Relaxed structures from a DFT study of Be on Ga's site at the Ga core of the Lomer edge dislocation in GaAs (F-43m)

They can include metastable forms and reference structures, such as a clean host or a free molecule. Learned potentials proposed many of the starting structures, and made any amorphous part.

The defect in the dipole's cell (As280BeGa279, charge +1), relaxed in r2SCAN:
560
Lattice="19.9079 -20.1493 -2.0116 19.9108 20.1493 1.9971 0 0 16.0337" pbc="T T T"
Ga 1.516 -0.776 -0.059
Ga 19.944 -18.02 -0.018
As 22.037 -16.578 -0.019
As 18.069 -16.518 -0.014
Ga 20.446 -12.263 -0.016
Ga 24.437 -12.298 -0.016
Ga 16.552 -12.147 -0.013
Ga 12.63 -11.974 -0.005
As 26.513 -10.893 -0.013
As 18.537 -10.76 -0.013
As 22.457 -10.824 -0.015
As 10.612 -10.666 -0.003
As 14.64 -10.677 -0.011
Ga 8.621 -6.668 0.002
Ga 12.605 -6.671 -0.007
Ga 16.509 -6.564 -0.01
Ga 20.379 -6.481 -0.011
Ga 24.385 -6.474 -0.011
Ga 28.473 -6.381 -0.012
Ga 32.585 -6.379 -0.013
As 10.611 -5.362 -0.004
As 6.713 -5.217 -0.003
As 14.511 -5.222 -0.008
As 18.366 -5.039 -0.008
As 22.325 -5.03 -0.009
As 26.361 -4.977 -0.011
As 34.692 -4.972 -0.015
As 30.527 -4.856 -0.012
Ga 9.397 -1.241 -0.008
Ga 11.832 -1.24 -0.003
Ga 5.532 -0.824 -0.011
Ga 15.682 -0.822 -0.005
Ga 19.697 -0.743 -0.006
Ga 23.732 -0.698 -0.007
Ga 37.32 -0.702 -0.023
Ga 27.822 -0.62 -0.01
Ga 33.231 -0.62 -0.014
As 19.542 -19.408 1.993
Ga 22.259 -15.158 1.989
Ga 18.291 -15.105 1.992
As 24.346 -13.752 1.988
As 20.329 -13.684 1.989
As 16.476 -13.52 1.994
Ga 18.541 -9.367 1.992
Ga 22.463 -9.378 1.991
Ga 26.505 -9.402 1.991
Ga 10.612 -9.324 2.002
Ga 14.636 -9.332 1.995
As 8.598 -8.01 2.005
As 12.625 -8.014 1.997
As 16.586 -7.934 1.994
As 20.479 -7.906 1.993
As 24.468 -7.936 1.992
As 28.513 -7.88 1.992
Ga 10.617 -4.032 2.001
Ga 6.834 -3.858 2.005
Ga 14.394 -3.861 1.995
Ga 18.169 -3.627 1.996
Ga 22.138 -3.598 1.995
Ga 26.227 -3.522 1.994
Ga 34.828 -3.521 1.991
Ga 30.53 -3.363 1.992
As 8.788 -2.516 1.994
As 12.442 -2.517 2.004
As 5.104 -2.212 1.998
As 16.119 -2.213 1.999
As 20.055 -2.148 1.998
As 24.063 -2.117 1.996
As 36.985 -2.117 1.987
As 28.226 -2.022 1.994
As 32.825 -2.022 1.99
Ga 8.183 1.9 1.993
Ga 13.043 1.907 2.002
Ga 4.046 2.078 1.986
Ga 17.177 2.097 2
Ga 21.191 2.147 1.999
Ga 25.129 2.208 1.998
Ga 35.917 2.202 1.986
Ga 28.79 2.686 1.994
Ga 32.256 2.685 1.992
As 10.615 3.1 1.999
As 6.234 3.451 1.992
As 14.989 3.461 2.003
As 19.097 3.583 2.002
As 23.068 3.64 2.001
As 26.767 3.939 1.997
As 34.279 3.936 1.99
As 30.523 4.284 1.994
Ga 8.601 7.709 1.997
Ga 12.632 7.716 2
Ga 16.704 7.863 2.002
Ga 20.693 7.901 2.002
Ga 24.586 8.013 2
Ga 28.504 8.178 1.997
As 10.615 9.237 1.999
As 14.627 9.264 2
As 18.681 9.336 2.001
As 22.602 9.401 2
As 26.497 9.479 2
Ga 24.619 13.603 1.995
Ga 16.766 13.689 1.995
Ga 20.757 13.681 1.998
As 18.819 15.139 1.983
As 22.763 15.13 1.984
Ga 19.944 -18.02 4.005
As 22.037 -16.577 3.995
As 18.069 -16.518 3.998
Ga 20.446 -12.263 3.996
Ga 24.437 -12.298 3.995
Ga 16.552 -12.147 4.002
Ga 12.63 -11.973 4.004
As 26.513 -10.893 3.996
As 18.537 -10.759 3.997
As 22.457 -10.824 3.995
As 10.611 -10.665 4.006
As 14.64 -10.677 4
Ga 8.622 -6.668 4.011
Ga 12.605 -6.671 4
Ga 16.51 -6.565 3.998
Ga 20.379 -6.482 3.998
Ga 24.385 -6.474 3.997
Ga 28.472 -6.382 3.997
Ga 32.582 -6.381 3.997
As 10.612 -5.363 4.004
As 6.713 -5.218 4.008
As 14.512 -5.223 4.001
As 18.366 -5.039 4
As 22.325 -5.03 3.999
As 26.36 -4.977 3.998
As 34.688 -4.975 3.996
As 30.525 -4.856 3.997
Ga 9.398 -1.242 4.002
Ga 11.833 -1.241 4.006
Ga 1.525 -0.752 4.007
Ga 5.54 -0.827 4.005
Ga 15.682 -0.822 4.003
Ga 19.697 -0.743 4.002
Ga 23.732 -0.698 4.001
Ga 37.313 -0.704 3.993
Ga 27.822 -0.621 3.999
Ga 33.227 -0.621 3.995
As 7.739 0.518 3.998
As 13.485 0.524 4.008
As 3.661 0.689 4.001
As 17.559 0.694 4.004
As 21.59 0.747 4.003
As 25.624 0.821 4.002
As 35.422 0.819 3.992
As 29.28 1.349 3.998
As 31.767 1.348 3.997
Ga 10.616 4.629 4.003
Ga 6.404 4.894 4
Ga 14.826 4.907 4.006
Ga 18.879 5.007 4.006
Ga 22.846 5.056 4.005
Ga 26.675 5.311 4.001
Ga 34.371 5.307 3.995
Ga 30.522 5.583 3.999
As 8.58 6.203 4.003
As 12.649 6.209 4.005
As 16.79 6.408 4.006
As 20.81 6.478 4.006
As 24.661 6.637 4.004
As 28.513 6.845 4.002
As 32.533 6.843 3.996
Ga 10.618 10.742 4.004
Ga 14.641 10.756 4.003
Ga 18.677 10.783 4.005
Ga 22.596 10.796 4.004
Ga 26.498 10.828 4.003
As 16.673 12.224 4.001
As 24.549 12.23 3.999
As 12.628 12.272 4.003
As 20.658 12.254 4.001
Ga 22.962 16.525 3.998
Ga 19.005 16.552 3.997
As 21.08 18.008 3.984
As 19.545 -19.409 6.009
Ga 22.261 -15.162 6.007
Ga 18.296 -15.115 6.011
As 24.347 -13.752 5.998
As 20.33 -13.686 6
As 16.481 -13.525 6.006
Ga 18.541 -9.365 6.001
Ga 22.463 -9.377 6
Ga 26.505 -9.401 6.001
Ga 10.611 -9.323 6.011
Ga 14.634 -9.33 6.004
As 8.597 -8.009 6.014
As 12.624 -8.012 6.005
As 16.586 -7.933 6.003
As 20.479 -7.905 6.002
As 24.468 -7.935 6.001
As 28.513 -7.88 6.001
Ga 10.618 -4.032 6.009
Ga 6.834 -3.858 6.016
Ga 14.395 -3.862 6.004
Ga 18.169 -3.627 6.004
Ga 22.138 -3.598 6.004
Ga 26.226 -3.522 6.002
Ga 34.828 -3.521 6.001
Ga 30.53 -3.363 6.001
As 8.788 -2.516 6.003
As 12.443 -2.517 6.013
As 5.104 -2.212 6.011
As 16.119 -2.213 6.008
As 20.055 -2.148 6.006
As 24.063 -2.117 6.005
As 36.984 -2.116 6.001
As 28.226 -2.022 6.003
As 32.825 -2.022 6.001
Ga 8.183 1.9 6.007
Ga 13.042 1.907 6.011
Ga 4.046 2.079 6.019
Ga 17.177 2.097 6.008
Ga 21.191 2.146 6.008
Ga 25.129 2.208 6.007
Ga 35.917 2.202 5.999
Ga 28.79 2.686 6.003
Ga 32.256 2.685 6.002
As 10.615 3.1 6.008
As 6.234 3.451 6.005
As 14.989 3.461 6.011
As 19.097 3.583 6.01
As 23.068 3.64 6.009
As 26.767 3.939 6.005
As 34.279 3.936 5.999
As 30.523 4.284 6.002
Ga 8.601 7.709 6.009
Ga 12.632 7.717 6.009
Ga 16.704 7.864 6.01
Ga 20.694 7.902 6.01
Ga 24.586 8.014 6.009
Ga 28.502 8.181 6.006
As 10.615 9.237 6.008
As 14.628 9.265 6.009
As 18.681 9.337 6.01
As 22.602 9.402 6.009
As 26.495 9.483 6.009
Ga 24.624 13.593 6.009
Ga 16.759 13.681 6.008
Ga 20.756 13.674 6.008
As 18.812 15.127 6.006
As 22.768 15.118 6.006
Ga 19.95 -18.051 8.048
As 22.037 -16.586 8.004
As 18.082 -16.534 8.014
Ga 20.446 -12.262 8.004
Ga 24.437 -12.298 8.004
Ga 16.55 -12.145 8.007
Ga 12.63 -11.973 8.012
As 26.513 -10.892 8.004
As 18.537 -10.758 8.005
As 22.458 -10.823 8.003
As 10.611 -10.666 8.014
As 14.639 -10.675 8.008
Ga 8.62 -6.668 8.02
Ga 12.605 -6.67 8.01
Ga 16.509 -6.564 8.007
Ga 20.379 -6.481 8.006
Ga 24.385 -6.474 8.006
Ga 28.473 -6.381 8.006
Ga 32.585 -6.378 8.006
As 10.611 -5.362 8.013
As 6.712 -5.217 8.019
As 14.511 -5.222 8.01
As 18.366 -5.038 8.009
As 22.325 -5.03 8.008
As 26.361 -4.977 8.006
As 34.692 -4.972 8.008
As 30.527 -4.855 8.006
Ga 9.397 -1.241 8.011
Ga 11.832 -1.239 8.014
Ga 5.532 -0.823 8.022
Ga 15.682 -0.822 8.012
Ga 19.697 -0.743 8.011
Ga 23.732 -0.698 8.009
Ga 37.32 -0.702 8.01
Ga 27.822 -0.62 8.008
Ga 33.231 -0.62 8.005
As 7.736 0.518 8.009
As 13.485 0.524 8.017
As 3.651 0.688 8.025
As 17.559 0.694 8.013
As 21.59 0.747 8.011
As 25.624 0.821 8.01
As 35.424 0.818 8.003
As 29.28 1.349 8.007
As 31.768 1.347 8.006
Ga 10.616 4.629 8.013
Ga 6.402 4.891 8.017
Ga 14.826 4.907 8.015
Ga 18.879 5.007 8.014
Ga 22.846 5.056 8.013
Ga 26.676 5.311 8.01
Ga 34.372 5.306 8.005
Ga 30.523 5.583 8.007
As 8.579 6.202 8.013
As 12.649 6.209 8.013
As 16.791 6.408 8.015
As 20.81 6.478 8.014
As 24.661 6.637 8.012
As 28.513 6.845 8.009
As 32.534 6.843 8.005
Ga 10.619 10.743 8.013
Ga 14.641 10.756 8.014
Ga 18.677 10.783 8.015
Ga 22.596 10.796 8.015
Ga 26.498 10.828 8.016
As 16.673 12.224 8.016
As 24.548 12.23 8.017
As 12.629 12.272 8.013
As 20.658 12.254 8.014
Ga 22.962 16.525 8.015
Ga 19.005 16.552 8.015
As 21.079 18.008 8.023
Ga 1.516 -0.775 8.073
As 19.671 -19.514 10.01
Ga 22.259 -15.164 10.006
Ga 18.291 -15.108 10.009
As 24.347 -13.754 10.005
As 20.329 -13.685 10.006
As 16.477 -13.521 10.011
Ga 18.541 -9.365 10.009
Ga 22.463 -9.376 10.008
Ga 26.505 -9.401 10.009
Ga 10.612 -9.324 10.019
Ga 14.635 -9.33 10.012
As 8.598 -8.011 10.022
As 12.624 -8.012 10.014
As 16.586 -7.932 10.011
As 20.479 -7.904 10.01
As 24.469 -7.935 10.009
As 28.514 -7.879 10.01
Ga 10.618 -4.031 10.018
Ga 6.832 -3.854 10.026
Ga 14.393 -3.86 10.013
Ga 18.169 -3.627 10.013
Ga 22.138 -3.598 10.012
Ga 26.227 -3.521 10.011
Ga 34.843 -3.512 10.01
Ga 30.535 -3.36 10.01
As 8.787 -2.516 10.011
As 12.441 -2.515 10.022
As 5.101 -2.211 10.023
As 16.119 -2.213 10.016
As 20.055 -2.147 10.015
As 24.063 -2.117 10.013
As 36.999 -2.112 10.017
As 28.227 -2.022 10.012
As 32.832 -2.022 10.01
Ga 8.179 1.902 10.018
Ga 13.041 1.909 10.019
Ga 17.177 2.097 10.017
Ga 21.192 2.147 10.016
Ga 25.129 2.208 10.015
Ga 35.923 2.202 10.01
Ga 28.792 2.685 10.012
Ga 32.259 2.685 10.01
As 10.615 3.099 10.017
As 6.226 3.444 10.017
As 14.99 3.461 10.02
As 19.097 3.583 10.018
As 23.068 3.64 10.017
As 26.769 3.938 10.014
As 34.282 3.935 10.008
As 30.525 4.284 10.011
Ga 8.602 7.711 10.016
Ga 12.633 7.717 10.017
Ga 16.704 7.863 10.019
Ga 20.693 7.901 10.018
Ga 24.586 8.013 10.017
Ga 28.504 8.178 10.014
As 10.616 9.238 10.017
As 14.628 9.264 10.018
As 18.681 9.336 10.019
As 22.602 9.401 10.018
As 26.497 9.479 10.017
Ga 24.618 13.603 10.024
Ga 16.766 13.689 10.021
Ga 20.756 13.682 10.018
As 18.818 15.139 10.029
As 22.762 15.131 10.028
Ga 4.036 2.05 10.068
Ga 19.95 -18.051 11.972
As 22.037 -16.587 12.006
As 18.082 -16.534 12.003
Ga 20.446 -12.262 12.009
Ga 24.437 -12.298 12.008
Ga 16.55 -12.145 12.015
Ga 12.63 -11.973 12.02
As 26.513 -10.893 12.012
As 18.537 -10.758 12.013
As 22.458 -10.823 12.011
As 10.611 -10.666 12.022
As 14.639 -10.675 12.016
Ga 8.622 -6.669 12.028
Ga 12.605 -6.67 12.018
Ga 16.509 -6.564 12.015
Ga 20.379 -6.481 12.014
Ga 24.386 -6.474 12.014
Ga 28.474 -6.381 12.014
Ga 32.588 -6.377 12.014
As 10.611 -5.362 12.021
As 6.713 -5.219 12.025
As 14.512 -5.222 12.018
As 18.366 -5.038 12.017
As 22.325 -5.029 12.016
As 26.361 -4.977 12.015
As 34.695 -4.971 12.013
As 30.528 -4.855 12.014
Ga 9.39 -1.238 12.018
Ga 11.827 -1.236 12.022
Be 1.473 -0.776 12.025
Ga 5.49 -0.79 12.023
Ga 15.681 -0.822 12.02
Ga 19.697 -0.742 12.019
Ga 23.733 -0.698 12.018
Ga 37.377 -0.673 12.01
Ga 27.823 -0.62 12.016
Ga 33.244 -0.618 12.012
As 7.724 0.517 12.014
As 13.485 0.524 12.024
As 3.538 0.627 12.018
As 17.559 0.694 12.021
As 21.59 0.747 12.02
As 25.625 0.821 12.019
As 35.444 0.81 12.009
As 29.284 1.347 12.015
As 31.773 1.346 12.014
Ga 10.617 4.63 12.02
Ga 6.407 4.893 12.017
Ga 14.826 4.907 12.023
Ga 18.88 5.007 12.022
Ga 22.846 5.056 12.022
Ga 26.676 5.311 12.018
Ga 34.371 5.307 12.012
Ga 30.523 5.582 12.015
As 8.581 6.204 12.02
As 12.65 6.21 12.021
As 16.791 6.408 12.023
As 20.81 6.477 12.023
As 24.661 6.637 12.021
As 28.513 6.844 12.018
As 32.533 6.843 12.013
Ga 10.619 10.744 12.021
Ga 14.642 10.757 12.022
Ga 18.679 10.784 12.022
Ga 22.595 10.796 12.022
Ga 26.499 10.825 12.022
As 16.674 12.225 12.023
As 24.55 12.225 12.022
As 12.63 12.273 12.022
As 20.658 12.255 12.022
Ga 19.054 16.593 12.026
Ga 22.931 16.561 12.032
As 21.084 18.081 12.141
As 19.545 -19.41 14.011
Ga 22.261 -15.162 14.005
Ga 18.296 -15.115 14.007
As 24.347 -13.753 14.012
As 20.33 -13.686 14.012
As 16.481 -13.525 14.016
Ga 18.541 -9.365 14.017
Ga 22.463 -9.377 14.015
Ga 26.505 -9.401 14.016
Ga 10.612 -9.324 14.027
Ga 14.635 -9.33 14.02
As 8.598 -8.011 14.031
As 12.624 -8.012 14.022
As 16.586 -7.933 14.019
As 20.479 -7.905 14.018
As 24.469 -7.935 14.018
As 28.513 -7.88 14.018
Ga 10.617 -4.032 14.026
Ga 6.832 -3.855 14.029
Ga 14.393 -3.86 14.02
Ga 18.169 -3.627 14.021
Ga 22.138 -3.598 14.021
Ga 26.227 -3.521 14.019
Ga 34.844 -3.512 14.015
Ga 30.535 -3.36 14.017
As 8.787 -2.516 14.019
As 12.441 -2.515 14.028
As 5.101 -2.211 14.019
As 16.119 -2.213 14.024
As 20.055 -2.147 14.023
As 24.063 -2.117 14.022
As 37 -2.113 14.004
As 28.227 -2.022 14.02
As 32.832 -2.022 14.015
Ga 8.179 1.902 14.016
Ga 13.041 1.908 14.027
Ga 4.037 2.049 13.971
Ga 17.177 2.097 14.025
Ga 21.192 2.146 14.024
Ga 25.129 2.208 14.023
Ga 35.923 2.202 14.008
Ga 28.792 2.685 14.019
Ga 32.259 2.684 14.017
As 10.615 3.099 14.024
As 6.226 3.444 14.013
As 14.99 3.461 14.028
As 19.097 3.583 14.027
As 23.068 3.64 14.026
As 26.769 3.938 14.022
As 34.282 3.935 14.015
As 30.525 4.283 14.019
Ga 8.603 7.711 14.023
Ga 12.633 7.717 14.025
Ga 16.705 7.864 14.027
Ga 20.693 7.901 14.027
Ga 24.586 8.013 14.025
Ga 28.504 8.178 14.022
As 10.616 9.238 14.025
As 14.628 9.264 14.026
As 18.682 9.336 14.027
As 22.602 9.401 14.026
As 26.496 9.479 14.025
Ga 24.622 13.596 14.026
Ga 16.771 13.692 14.025
Ga 20.757 13.685 14.025
As 18.819 15.142 14.023
As 22.77 15.121 14.023
As 21.084 18.08 15.9
As 7.737 0.518 16.02
As 13.486 0.524 16.032
As 3.651 0.687 16.011
As 17.559 0.694 16.03
As 21.59 0.747 16.028
As 25.625 0.821 16.027
As 35.424 0.818 16.015
As 29.28 1.349 16.024
As 31.768 1.347 16.022
Ga 10.616 4.629 16.027
Ga 6.402 4.89 16.017
Ga 14.826 4.907 16.031
Ga 18.879 5.007 16.031
Ga 22.846 5.056 16.03
Ga 26.676 5.311 16.026
Ga 34.372 5.306 16.019
Ga 30.524 5.582 16.023
As 8.579 6.202 16.026
As 12.649 6.209 16.03
As 16.791 6.408 16.031
As 20.81 6.477 16.031
As 24.662 6.637 16.029
As 28.514 6.844 16.026
As 32.534 6.842 16.021
Ga 10.619 10.744 16.029
Ga 14.642 10.757 16.029
Ga 18.679 10.784 16.031
Ga 22.595 10.796 16.03
Ga 26.5 10.825 16.031
As 16.674 12.225 16.027
As 24.551 12.225 16.028
As 12.63 12.273 16.029
As 20.659 12.255 16.028
Ga 19.054 16.592 16.02
Ga 22.932 16.561 16.015
